Simulation summary

1. cubic Os2TaAl (space group Fm-3m, cubic): DFT-r2SCAN net spin moment 0.0 μB/atom
2. tetragonal YPt2Al2 (space group I4/mmm, tetragonal): DFT-r2SCAN shear modulus G 29 GPa, elastic modulus 80 GPa
3. trigonal CaZn2N2 (space group P-3m1, trigonal): r2SCAN, without spin-orbit coupling, averaged at 300 K, over all directions mean hole effective mass mh* 0.72 mₑ
4. BaInBi (space group Pnma): r2SCAN+rVV10 atomic volume 38 Å^3/atom